First-principles data

Formula & Case & Method & Remark & log10[k(400 °C)/s⁻¹] & log10[k(600 °C)/s⁻¹] & log10[k(800 °C)/s⁻¹] & log10[k(1000 °C)/s⁻¹] \\
\hline
otherwise H-covered Si(110) & reaction F* + H* → HF(g) (recombinative desorption) at two bonded surface atoms (Si-F and Si-H), 1.25 nm² cell & transition-state theory on HSE06-D3(BJ)//r²SCAN+rVV10 with a CCSD(T) cluster correction & r2SCAN+rVV10 missed its lab check on barriers; the products lie above the transition state & -10.7 & -5.2 & -1.7 & 0.7 \\